According to AMSET in r2SCAN, Cs6MgGe6Si2 (Fmm2) (temperature: 300, carriers: electrons, doping: 19) has an AMSET-calculated electron mobility μ_e at room temperature of 24 cm² V⁻¹ s⁻¹, a Seebeck coefficient calculated with AMSET at room temperature and an electron concentration of 10¹⁹ cm⁻³ of -218 uV/K and an n-type PF_max at room temperature calculated with AMSET of 6.4 μW/(cm K²).